tetragonal Ti5MnAl2 (space group I4/mmm, no. 139) by r2SCAN -> volume-specific absorption cross-section σ_abs/V of a small sphere in H₂O (400–700 nm) 12 μm²/μm³, volume-specific absorption cross-section σ_abs/V of a small sphere in H₂O (700–1350 nm) 4.1 μm²/μm³
Th2C3 (space group I-43d) by r2SCAN -> volume-specific absorption cross-section σ_abs/V of a small sphere in H₂O (400–700 nm) 16 μm²/μm³, volume-specific absorption cross-section σ_abs/V of a small sphere in H₂O (700–1350 nm) 6.6 μm²/μm³